DFT results

According to transition-state theory on optB88-vdW//r²SCAN+rVV10, RuO4 adsorbed on a-WO₃ with 4.1 OH/nm² (W native oxide model) (10 Pa gas pressure, 1.46 nm² cell) (remark: not checked against measurements; one patch of a glass that a learned potential made) has a base-10 logarithm of the equilibrium fractional coverage of the intact adsorbate at 250 °C, without reactions of -5.9.
According to ωB97M-V/C-PCM//B3LYP-D4, Si–Si bond oxidation by H₂O₂ in the presence of HCl in water (Si(SiH₃)(OH)₂-SiH₃ cluster model of Si) (3 additional explicit water molecules, 1 M preassociated etchant, stepwise oxidation) (remark: this method missed its lab check) has a ΔG of the reactant complex vs. separated reactants (25 °C) of 10.9 kJ/mol, a relative Gibbs energy of the intermediate adduct (25 °C, separated reactants taken as zero) of 55.7 kJ/mol, a Gibbs free energy of TS2 (Si–O formation, Si–Si and O–O cleavage, H transfer) relative to the separated reactants at 25 °C of 84.7 kJ/mol and a G_rel of the product complex (25 °C, reference: infinitely separated reactants) of -544.5 kJ/mol.
According to r²SCAN with half a core hole, an O atom (neighbours Ga at 1.91 Å (which has 4 O), Zn at 1.97 Å (4 O), Zn at 2.05 Å (5 O), In at 2.63 Å (6 O); 1.75 Å from the defect) at an O vacancy (charge +2; the missing O was bonded to 1 In, 1 Ga and 1 Zn; nearest metals Ga at 1.7 Å, Zn at 2.4 Å, In at 2.9 Å, Zn at 3.1 Å and In at 3.6 Å) in amorphous InGaZnO4 (cooled at 270 K/ps) (1 eV broadening, energy scale calibrated to ZnO's measured peak) (remark: not checked against measurements; a learned potential made the glass; the structure isn't a minimum in HSE06) has an oxygen K-edge photoabsorption cross section at peak 1 of 2 of 1.05 Mb and an O K-edge XAS intensity at the top of peak 2 of 2 (as a cross section) of 0.63 Mb.
According to CCSD(T)//PBE0-D3(BJ), the gas-phase reaction ZnBr2 + HF → ZnFBr + HBr (remark: not checked against measurements; the saddle lies below the separated products; the barrier from the reactants' complex may be much higher) has an enthalpy of activation, ΔH‡, at T = 298 K for a single step, with separated reactants as the zero of enthalpy of 48.6 kJ/mol.
According to rev-vdW-DF2, the reaction CO* → C* + O* on Si-terminated CoSi2(111) precovered with 16.1 Si per nm² (1.12 nm² surface supercell) (remark: this method missed its lab check on clean surfaces' barriers; the surface itself rearranges) has a reverse activation barrier from the separately adsorbed products of 1.66 eV.
According to B2GP-PLYP-D3(BJ)//ωB97X-D3(BJ), the gas-phase dissociation Ta(NtBu)H2 → TaH2 + NtBu (remark: not checked against measurements; a ground state's spin is unsure) has a bond dissociation energy (BDE) at 0 K of 6.76 eV.
At the HISS level, O-deficient site (V_O) with 2 H added, close to the a-HfO₂/a-In₃GaZn₂O₈ interface (in the amorphous HfO₂, 0.1 Å away from interface 1) (remark: one site in one model; a lower structure may be missing; the passivant doesn't stay bonded at the defect; not checked against measurements) shows an E_bind(2 H) referenced to free atoms, positive for binding, q = +2 for both initial and final states of 4.89 eV and a total detachment energy of 2 H to free atoms, Fermi level at the conduction band edge of amorphous In₃GaZn₂O₈ of 4.89 eV.
At the PBE0-D3(BJ) level, gaseous Sn(CH2tBu)Cl3 shows a d_Sn-C (central atom-ligand bond) of 2.138 Å, a d_Sn-Cl (central atom-ligand bond) of 2.319 Å, an intrinsic atomic orbital charge on the central Sn of 1.24 e and a central-atom Sn charge from Bader charge analysis of 1.89 e.
According to DFT-LDA, wurtzite AlN with Zn on 16.7% of the cation sites and Zr on 16.7% of the cation sites ((0001) film at -1% biaxial strain, one quasi-random Al32Zn8Zr8N48 cell, single domain) (remark: the same calculation in r2SCAN+rVV10 missed its lab check) has an effective piezoelectric coefficient d33,f of a clamped film along the film normal of 7.21 pm/V.
At the HSE06 hybrid DFT level, interstitial H near the interface of Hf0.5Zr0.5O2/SiO2 on Si(001) (6.5 Å into the Si from interface 1, the upper (001) face of Si against SiO2, bonded to 2 Si at charge +1, bonded to 1 Si at charge -1) (remark: one site in one model; its depth differs with its charge; this method missed its lab check) shows an ε(+1/-1) − E_VBM, Si of 0.79 eV, an E_CBM(Si) − ε(+1/-1) of 0.34 eV, an ε(+1/-1) − E_VBM, a-SiO₂ of 4.77 eV, a trap level (+1/-1) below EC of a-SiO₂ of 2.70 eV, an ε(+1/-1) − E_VBM, a-Hf₀.₅Zr₀.₅O₂ of 3.91 eV and a trap level (+1/-1) below EC of a-Hf₀.₅Zr₀.₅O₂ of 1.40 eV.
According to DFT-LDA, wz-GaN with a cation-site Sc concentration of 16.7% ((0001) layer biaxially strained by 0%, one Ga₄₀Sc₈N₄₈ quasirandom cell, no configurational averaging) (remark: the same calculation in r2SCAN+rVV10 missed its lab check) has a high-frequency dielectric constant perpendicular to the c axis of 5.92 and an optical dielectric constant along the c-axis of 6.10.
According to RPBE, Sn on Ti's site in alpha-Ti (space group P63/mmc) (remark: the same calculation in PBEsol missed its lab check) has an Ω_rel of 3.7 Å^3, a slope of the defect formation energy versus biaxial strain in the (001) plane (tensile positive) of -3 meV/% and a formation energy change per unit tensile strain under [100] uniaxial stress of -1 meV/%.
At the r²SCAN+rVV10 level, C2H4 adsorbed on bare cubic TaN(100), distorted (coverage 0.65 per nm², intact) (remark: this method missed its lab check; the thin slab distorts; the surface is metastable, as it has a lower form) shows an E_slab+ads − E_slab − E_ads,free of -1.70 eV.
At the r²SCAN+rVV10 level, the etch step (*Ge)2(*GeH)Ge(OH) + HCl(g) → (*Ge)2(*GeH)GeCl + H2O(g) (HCl replacing OH) on (2×1)-reconstructed Ge(100) surface with one OH/H pair on every dimer and all OH on the same side of the row (at the Ge that starts bonded to O at 1.80, Ge at 2.44, Ge at 2.45 and Ge at 2.52 Å, whose 1.80 Å bond breaks, 1.28 nm² cell) (remark: not checked against measurements) shows a reaction energy ΔEr (free reactants → free products) of -0.61 eV, a reaction energy from separated reactants to adsorbed products of -1.24 eV and a desorption energy of the gas-phase product of 0.63 eV.
According to ωB97M-V//ωB97X-D3(BJ), gas-phase fragmentation of the TeOF⁻ anion to TeF⁻ and atomic oxygen (remark: not checked against measurements) has a D(0 K) of 3.63 eV.
According to HISS, intact Si–O bond near the amorphous La₂O₃/amorphous SiO₂ interface (2.7 Å into the amorphous SiO2 from interface 1, total charge 0, reaction: Si-O + a free H atom → Si• + H-O) (remark: one path at one site in one model; an end point may not be fully relaxed; may include a change elsewhere in the stack; more than one step, with one saddle converged; not checked against measurements) has an energy of the transition state relative to the neutral site alone and a free H atom of 0.35 eV.